First-principles data

α-cristobalite SiO2(101) with 4.9 single silanols per nm², reaction O-SiH3* + H2Se → O-SiH2(SeH)* + H2 (co-reactant's ligand exchange; following O-H* + SiH3(NiPr2) → O-SiH3* + HNiPr2; the grafted Si is bonded to one O of the surface), 1.63 nm² cell
functional: r2SCAN+rVV10
remark: charges from the smooth valence density
net charge on the reacting Si atom from Bader analysis of the transition state: 2.75 e
net charge on the reacting Se atom from Bader analysis of the transition state: -0.39 e